Compound	Symmetry	Case	Functional	Remark	Result
BaZrPd2Sb2(10-10)	P-3m1	11.8 Å film	SOGGA	-	N(E) within ~0.2 eV of EF 0.474 states/eV per atom
YNi2Sb2(100)	P4/nmm	6.5 Å film	PBEsol	doubtful	N(E) within ~0.2 eV of EF 0.588 states/eV per atom
La4BBrCl4	C2/m	(010) surface, 8.2 Å film	r2SCAN+SOC	-	N(E) within ~0.2 eV of EF 0.624 states/eV per atom
ScHfCoZn(110)	P4mm	4.5 Å film	PBEsol	-	N(E) within ~0.2 eV of EF 0.928 states/eV per atom; largest atomic spin magnetic moment 0.000 μ_B
SrCuGe(001)	P2_13	9.7 Å film	r2SCAN	-	N(E) within ~0.2 eV of EF 0.638 states/eV per atom
Hf4GePN2	P-6m2	(11-20) surface, 8.2 Å film	v2-sregTM	-	N(E) within ~0.2 eV of EF 0.490 states/eV per atom
Mn5Ir	P-62m	-	PBEsol	-	N(E) within ~0.2 eV of EF 1.139 states/eV per atom; VRH shear modulus G 171.9 GPa; E_Hill 438.7 GPa; elastic stiffness constant C11 550.1 GPa; elastic stiffness constant C12 247.8 GPa; elastic stiffness constant C13 179.3 GPa
Au2Ag(001)	I4/mmm	18.4 Å film	r2SCAN+SOC	-	N(E) within ~0.2 eV of EF 0.281 states/eV per atom